With HSE06, we obtain for Cs2ScO6Cl (Fm-3m) a theoretical band gap of 1.8 eV. Calculations on Na2LiTaO4 (Cm) with PBEsol (remark: doubtful) yield a mean electron mass of 1.04 m_e. With optB88-vdW, we obtain for ordered Ga0.25Al0.75As0.25Sb0.75 (P3m1) (+2.4% uniaxial strain along [0001]) an energy relative to the unstrained cell of 5.231 meV/atom and a uniaxial stress, positive in tension of 2.360 GPa. Calculations on Cu2ZnSnSeTe3 (Cm) with HSE06 (remark: doubtful) yield a theoretical smallest direct gap of 0.567 eV. Calculations on Y4In2O9 (yttrium indium oxide) (Cm) with SevenNet-0+D3(BJ) (machine-learned potential) yield a volume of 13 Å³/atom. Calculations on Si3Ge7 (R3m) (+2% biaxial strain in the (0001) plane) with r2SCAN (remark: without LO-TO splitting) yield a top optical phonon of 452 cm-1. Calculations on NbIr4 intermetallic (I4/m) with PET-OMat-S (machine-learned potential) yield a shear modulus (Hill average) of 169.5 GPa, a Young's modulus (Hill average) of 425.7 GPa, an elastic constant C11 of 498.8 GPa, an elastic constant C12 of 165.2 GPa, an elastic constant C13 of 209.1 GPa and an elastic constant C33 of 452.7 GPa. Calculations on In6PSb4As (C2) with r2SCAN yield a density of 5.497 g/cm³, a mean distance to the nearest neighbour of 2.687 Å, a lattice constant a of 6.376 Å, a lattice constant b of 19.06 Å, a lattice constant c of 6.373 Å and a β of the conventional cell of 90.02 °.